At the DFT-PBEsol level, rhodochrosite (manganese(II) carbonate) (R-3c) (remark: not the ground state) shows a largest local spin magnetic moment μ_spin of 4.174 Bohr magnetons. Experimentally, MnCO3 (R-3c) has an ordered moment of 5 μB (calcite, for Mn).

According to PBE+U, MnMgSrF6 (P-31c) has a largest local spin magnetic moment μ_spin of 4.670 Bohr magnetons.